First-principles data

Compound  Space group  Case  Theory  Remark  Result
Ag2Au  Immm  -  HSE12s  -  average DOS within approximately ±0.2 eV of the Fermi level 0.235 states/eV per atom; avg. Fermi velocity vF 12.88 10⁵ m/s
BiMn2BaAs  I4mm, no. 107  -  optB86b-vdW+SOC  not the ground state  average DOS within approximately ±0.2 eV of the Fermi level 0.680 states/eV per atom; maximum local spin moment 2.225 μ_B; magnitude of the largest atomic orbital magnetic moment 0.048 μ_B
BiPdBaO6  P312, no. 149  on the lattice of BaPdSbO6  r2SCAN  -  average DOS within approximately ±0.2 eV of the Fermi level 0.953 states/eV per atom
NbV5  Cmmm  -  r2SCAN  -  average DOS within approximately ±0.2 eV of the Fermi level 1.592 states/eV per atom; Drude plasma energy ħω_p averaged over directions 6.443 eV; ρ0λ averaged over transport directions 4.785 10⁻¹⁶ Ω m²
D022 Pd3V  I4/mmm, no. 139  +2% biaxial strain in the (001) plane  r2SCAN  -  average DOS within approximately ±0.2 eV of the Fermi level 0.904 states/eV per atom; avg. Fermi velocity vF 3.073 10⁵ m/s; near-EF spin polarization 39.95 %; maximum local spin moment 1.706 μ_B; strain energy Es 7.017 meV atom⁻¹; mean in-plane stress σ∥ (positive = tensile) 3.633 GPa
MnAgF6  R-3  -  PBEsol  -  average DOS within approximately ±0.2 eV of the Fermi level 0.664 states/eV per atom; near-EF spin polarization 99.44 %
InZnLaSr  F-43m, no. 216  -  HSE06  -  average DOS within approximately ±0.2 eV of the Fermi level 0.440 states/eV per atom; avg. Fermi velocity vF 4.670 10⁵ m/s
Ru2LaSiAs  I4mm, no. 107  -  HSE06  -  average DOS within approximately ±0.2 eV of the Fermi level 0.337 states/eV per atom
AgPtScMg  F-43m, no. 216  -  rSCAN  -  average DOS within approximately ±0.2 eV of the Fermi level 0.547 states/eV per atom; avg. Fermi velocity vF 6.417 10⁵ m/s
cadmium selenide  Fm-3m, no. 225  -  PBEsol  -  average DOS within approximately ±0.2 eV of the Fermi level 0.312 states/eV per atom; avg. Fermi velocity vF 4.184 10⁵ m/s; Drude plasma energy ħω_p averaged over directions 2.123 eV; ρ0λ averaged over transport directions 38.01 10⁻¹⁶ Ω m²
InAlSe2  P-1  on the lattice of InAlS2  WC  -  average DOS within approximately ±0.2 eV of the Fermi level 0.060 states/eV per atom
CuTaTi  P4/nmm, no. 129  -  SCAN  -  average DOS within approximately ±0.2 eV of the Fermi level 0.895 states/eV per atom